Simulation summary

DFT (r2SCAN) predicts that BaTh3Au2Ge4 in No. 166 has a net moment of 0.00 μB per atom.
DFT (r2SCAN) gives PuAl4 in No. 139 a net moment of 0.00 μB per atom.
DFT (r2SCAN) gives Zn6S5 in I-4m2 a net moment of 0.00 μB per atom.
rev-vdW-DF2 gives ScWReO8 in No. 156 a net moment of 0.00 μB per atom.
DFT (r2SCAN) gives Na3BaLaO4 in No. 11 a net moment of 0.00 μB per atom.
r2SCAN+rVV10 gives GaOCl in Pca21 a net moment of 0.00 μB per atom.
DFT (r2SCAN) gives TbMgNi2Sb2 in R3m (remark: 4f moments left out) a net moment of 0.00 μB per atom.
DFT (PBEsol) gives LuNi3Ru3P4 in No. 6 a net moment of 0.00 μB per atom.
DFT (PBE) predicts that Re2B in No. 140 has a net moment of 0.00 μB per atom.
DFT (r2SCAN) gives Cr2RuC2 in No. 63 a net moment of 0.00 μB per atom.
r2SCAN+rVV10 gives La3Ni4Ge2Si2 in No. 139 a net moment of 0.00 μB per atom.
r2SCAN+rVV10 gives BaSeS in P-1 a net moment of 0.00 μB per atom.
DFT (r2SCAN) gives Mg3HfB4 in No. 187 a net moment of 0.00 μB per atom.
r2SCAN+U gives CuMnO2 in C2/m a net moment of 0.00 μB per atom.
r2SCAN+rVV10 gives HgWO4 in C2/c a net moment of 0.00 μB per atom.
DFT (r2SCAN) predicts that cubic elpasolite Cs2NaYF6 has a net moment of 0.00 μB per atom.
rev-vdW-DF2 predicts that LiLuO2 in No. 141 has a net moment of 0.00 μB per atom.
r2SCAN+rVV10 gives AgAuI2 in Ibam a net moment of 0.00 μB per atom.
DFT (r2SCAN) predicts that BaNiSi in Pnma has a net moment of 0.00 μB per atom.
r2SCAN+rVV10 gives CaSiN2 in No. 61 a net moment of 0.00 μB per atom.
r2SCAN+rVV10 gives PbAs2O6 in No. 162 a net moment of 0.00 μB per atom.
DFT (r2SCAN) gives Sc2Ge2O7 in No. 227 a net moment of 0.00 μB per atom.
DFT (r2SCAN) gives rock-salt LuS in Fm-3m a net moment of 0.00 μB per atom.
DFT (r2SCAN) predicts that Pt15Ag4Ge5 in No. 2 has a net moment of 0.00 μB per atom.